Calculated properties

O12P4Sb (P21); DFT (r2SCAN); depth of the other spin channel's band edge below the valence band maximum 1.31 eV; opposite-spin conduction band edge above the CBM 4.19 eV
BaCu2EuF2S2 (P4mm); DFT (r2SCAN); depth of the other spin channel's band edge below the valence band maximum 1.54 eV; opposite-spin conduction band edge above the CBM 0.02 eV
CoI10Y6 (P-1); r²SCAN+rVV10; depth of the other spin channel's band edge below the valence band maximum 0.21 eV; opposite-spin conduction band edge above the CBM 0.54 eV
Cl6CoCsLa (C2); r²SCAN+U+rVV10; depth of the other spin channel's band edge below the valence band maximum 0.07 eV; opposite-spin conduction band edge above the CBM 1.26 eV